DFT results

Crystal & Space group & Method & Result \\
\hline
TaVO4F2 & P21 & DFT-r2SCAN & ρ 5.00 g/cc; cohesive energy 6.07 eV/atom \\
cubic PaPd2Bi & Fm-3m & DFT-r2SCAN & ρ 12.98 g/cc; energy above the lowest-energy combination of other phases 127 meV/atom; cohesive energy 4.71 eV/atom; density of states at the Fermi level 0.45 per eV per atom \\